First-principles data

Calculations on the reaction [C6H6N]* + MoO2Cl2 → Cl* + [C6H6N]MoO2Cl at a full inhibitor layer of aniline (bound by aniline + OH* → C6H6N* + H2O; 4.9 per nm²), less one molecule per cell, on hydroxylated wurtzite ZnO(0001), with 5.6 bridging OH per nm² (1.44 nm² cell) with r2SCAN+rVV10 (remark: not checked against measurements; the polar slab has an unscreened field) yield a reaction energy before product desorption, relative to the separated reactants of -0.62 eV and an overall reaction energy, separated reactants to separated products of 0.10 eV.

With optB88-vdW//r2SCAN+rVV10, we obtain for the reaction Co(CO)3(NO) → O* + C3CoNO3* at a full inhibitor layer of butanethiol (bound by BuSH → C4H9S* + ½ H2; 5.6 per nm²) on clean TiN(100) surface (1.78 nm² cell) (remark: not checked against measurements; a higher saddle may lie on the way; an unconfirmed saddle; the inhibitors move aside, over an unknown barrier; the reference layer relaxed to a lower form) an apparent barrier (transition state vs. separated reactants) of 2.28 eV and an ETS(inhibited) − ETS(uninhibited), each at its best site of 3.93 eV.

With transition-state theory on optB88-vdW//r2SCAN+rVV10, we obtain for the reaction AlMe2(OiPr) → AlC4H10O* + CH3* (AlMe2(OiPr) = isopropoxodimethylaluminium) at a full inhibitor layer of butanethiol (bound by BuSH → C4H9S* + ½ H2; 6.1 per nm²) on clean tungsten (110) surface (1.48 nm² cell, gas at 10 Pa) (remark: not checked against measurements; from a constrained structure, not a true saddle; the final products' energy is unknown; the inhibitors move aside, over an unknown barrier; the top may be a constrained point on the way into the layer; with estimated vibrations) a log10 of the net rate per site in s⁻¹ at 150 °C, ignoring competing reactions of -43.1, a log10 of the net rate per site in s⁻¹ at 250 °C, ignoring competing reactions of -35.5 and a log10 of the net rate per site in s⁻¹ at 350 °C, ignoring competing reactions of -30.2.

Calculations on the reaction Ru(tmm)(CO)2* + H2 → RuH(CO)2(tmm·H)* (and then RuC6H8O2 leaves to the gas) on amorphous HfO2 with 6.7 OH per nm², carrying the product of Ru(tmm)(CO)3 → Ru(tmm)(CO)2* + CO (1.19 nm² cell) with ωB97M-V//r2SCAN+rVV10 (remark: not checked against measurements; one patch of a glass that a learned potential made) yield a reaction barrier from the adsorbed state of 0.71 eV, an apparent barrier (transition state vs. separated reactants) of 0.54 eV, a ΔEr for forming the adsorbed products from the non-interacting reactants, with the surface annealed of -0.90 eV, a net reaction energy with reactants and products at infinite separation and the surface annealed of -0.05 eV and a product desorption energy of 0.85 eV.